First-principles data

According to GFN1-xTB (tight binding), a neutral F interstitial in SiC (Cmmm) (28-atom cell) has a calculated electronic gap between occupied and empty levels of 0.000 eV. At the PBE level, Se substituting for P in TlAlPAs (Pmm2) (1 in 8) shows a calculated electronic gap between occupied and empty levels of 0.000 eV. According to PBEsol+D3(BJ), a neutral Arᵢ center in Cd₃SSeTe (P3m1) (periodic cell with 24 atoms) has a calculated electronic gap between occupied and empty levels of 0.000 eV. According to PBEsol0, a neutral Tiᵢ center in TiSn₂S₄Se₂ (P3m1) (periodic cell with 36 atoms) (remark: doubtful) has a calculated electronic gap between occupied and empty levels of 0.000 eV, a total spin magnetic moment of the cell of 0.500 μ_B and a maximum local spin moment of 0.138 μ_B. At the PBE level, a neutral In vacancy (site 5 of 6) in In2PAs (Cm) (24-atom cell) shows a calculated electronic gap between occupied and empty levels of 0.000 eV. At the LDA level, Pt substituting for Ni in NiCu2 (Fm-3m) (1 in 8) shows a calculated electronic gap between occupied and empty levels of 0.000 eV. According to PBE+D3(BJ), a neutral Al-on-Ga antisite (site 2 of 3) in Ga7AlP2As6 (R3) (32-atom cell) has a calculated electronic gap between occupied and empty levels of 0.000 eV. At the optB88-vdW level, a Nb_Ta center in a sheet of TaIrTe₄ (doped with 25% niobium) shows a calculated electronic gap between occupied and empty levels of 0.033 eV.